{"formula": "Sb2TeBr", "sg": "R-3m", "xc": "r²SCAN+rVV10", "ρ [g/cc]": 5.64, "formation energy with respect to competing phases [meV/atom]": 25, "cohesive energy [eV per atom]": 2.66}
{"formula": "Tm2FeCo2", "sg": "Immm", "xc": "DFT (r2SCAN)", "ρ [g/cc]": 9.92, "formation energy with respect to competing phases [meV/atom]": 29, "DOS at the Fermi level [per eV per atom]": 0.63}
{"formula": "theta-tantalum nitride", "observed": "TaN (hexagonal, P-62m): cohesive energy 7.8 eV per atom (atomization enthalpy at 298 K, thermochemical cycle); TaN (phase not stated): density 13800 kg/m³", "xc": "DFT (r2SCAN)", "ρ [g/cc]": 15.03, "formation energy with respect to competing phases [meV/atom]": 22, "cohesive energy [eV per atom]": 7.71, "DOS at the Fermi level [per eV per atom]": 0.03}
{"formula": "La5AsTe4", "sg": "Immm", "xc": "DFT (r2SCAN)", "ρ [g/cc]": 6.38, "formation energy with respect to competing phases [meV/atom]": 15, "cohesive energy [eV per atom]": 5.01, "DOS at the Fermi level [per eV per atom]": 0.61}
{"formula": "LaZr4S8", "sg": "R-3m", "xc": "DFT (r2SCAN)", "ρ [g/cc]": 4.00, "formation energy with respect to competing phases [meV/atom]": 21, "cohesive energy [eV per atom]": 5.83, "DOS at the Fermi level [per eV per atom]": 0.30}
{"formula": "Sr2CuGeSi2", "sg": "Fmmm", "xc": "r²SCAN+rVV10", "ρ [g/cc]": 4.47, "formation energy with respect to competing phases [meV/atom]": 0, "cohesive energy [eV per atom]": 4.20, "DOS at the Fermi level [per eV per atom]": 0.13}
{"formula": "θ-Ni2Si", "sg": "P63/mmc", "observed": "density 7.88 g/cm³ (θ, hexagonal, X-ray)", "xc": "DFT (r2SCAN)", "ρ [g/cc]": 7.56, "formation energy with respect to competing phases [meV/atom]": 50, "cohesive energy [eV per atom]": 5.14, "DOS at the Fermi level [per eV per atom]": 0.56}
{"formula": "Cu3In", "sg": "Pmmn", "xc": "DFT (r2SCAN)", "ρ [g/cc]": 9.18, "formation energy with respect to competing phases [meV/atom]": 26, "cohesive energy [eV per atom]": 3.52, "DOS at the Fermi level [per eV per atom]": 0.31}
{"formula": "HfMoSi", "sg": "Pnma", "xc": "vdW-DF-cx", "ρ [g/cc]": 10.29, "formation energy with respect to competing phases [meV/atom]": -57, "DOS at the Fermi level [per eV per atom]": 0.44}
{"formula": "Sc10Ga3Sb3", "sg": "P-62m", "xc": "DFT (r2SCAN)", "ρ [g/cc]": 4.85, "formation energy with respect to competing phases [meV/atom]": -4, "cohesive energy [eV per atom]": 4.33, "DOS at the Fermi level [per eV per atom]": 0.56}
{"formula": "TaV2C", "sg": "I4/mmm", "xc": "DFT (r2SCAN)", "ρ [g/cc]": 9.76, "formation energy with respect to competing phases [meV/atom]": 32, "cohesive energy [eV per atom]": 6.69, "DOS at the Fermi level [per eV per atom]": 0.60}
{"formula": "ZrRh3B", "sg": "Pm-3m", "xc": "DFT (r2SCAN)", "ρ [g/cc]": 9.82, "formation energy with respect to competing phases [meV/atom]": 36, "cohesive energy [eV per atom]": 6.44, "DOS at the Fermi level [per eV per atom]": 0.02}
{"formula": "Sc3Ti2N4", "sg": "P-3m1", "xc": "rev-vdW-DF2", "ρ [g/cc]": 4.51, "formation energy with respect to competing phases [meV/atom]": 94, "DOS at the Fermi level [per eV per atom]": 0.57}
{"formula": "KB6", "sg": "Pm-3m", "observed": "density 2.28 g/cm³ (cubic, theoretical density)", "xc": "DFT (r2SCAN)", "ρ [g/cc]": 2.31, "formation energy with respect to competing phases [meV/atom]": -8, "cohesive energy [eV per atom]": 5.51, "DOS at the Fermi level [per eV per atom]": 0.17}
{"formula": "LaMg5Ir2", "sg": "Immm", "xc": "DFT (r2SCAN)", "ρ [g/cc]": 6.31, "formation energy with respect to competing phases [meV/atom]": 13, "cohesive energy [eV per atom]": 3.76, "DOS at the Fermi level [per eV per atom]": 0.39}
{"formula": "HfMn6Ge6", "sg": "P6/mmm", "xc": "DFT (r2SCAN)", "ρ [g/cc]": 8.59, "formation energy with respect to competing phases [meV/atom]": 6, "cohesive energy [eV per atom]": 4.03, "DOS at the Fermi level [per eV per atom]": 0.25}
{"formula": "Ta2NbMoTe8", "sg": "Pm", "xc": "vdW-DF3-opt2", "ρ [g/cc]": 8.37, "formation energy with respect to competing phases [meV/atom]": 18, "DOS at the Fermi level [per eV per atom]": 0.47}
{"formula": "Sr2NbO4", "sg": "I4/mmm", "xc": "DFT-PBEsol", "ρ [g/cc]": 5.50, "formation energy with respect to competing phases [meV/atom]": 27, "DOS at the Fermi level [per eV per atom]": 0.36}
{"formula": "V2WO8", "sg": "Cm", "xc": "DFT (r2SCAN)", "ρ [g/cc]": 4.81, "formation energy with respect to competing phases [meV/atom]": 23, "cohesive energy [eV per atom]": 6.03}
{"formula": "TbRh3Be2", "sg": "P6/mmm", "xc": "DFT (r2SCAN)", "ρ [g/cc]": 9.58, "formation energy with respect to competing phases [meV/atom]": 14, "DOS at the Fermi level [per eV per atom]": 0.49}
{"formula": "Tl2HgSnTe4", "sg": "I-42m", "xc": "r²SCAN+rVV10", "ρ [g/cc]": 7.90, "formation energy with respect to competing phases [meV/atom]": -17, "cohesive energy [eV per atom]": 2.66}
{"formula": "Cu2ZrSe3", "sg": "C2/m", "xc": "r²SCAN+rVV10", "ρ [g/cc]": 6.08, "formation energy with respect to competing phases [meV/atom]": -18, "cohesive energy [eV per atom]": 4.60}
{"formula": "GdAg4Cd", "sg": "F-43m", "xc": "DFT (r2SCAN)", "ρ [g/cc]": 9.68, "formation energy with respect to competing phases [meV/atom]": -20, "cohesive energy [eV per atom]": 2.96, "DOS at the Fermi level [per eV per atom]": 0.42}
{"formula": "PtGeSe", "sg": "Pca21", "observed": "density 10.52 g/cm³ (orthorhombic, X-ray density)", "xc": "rev-vdW-DF2", "ρ [g/cc]": 10.22, "formation energy with respect to competing phases [meV/atom]": -173}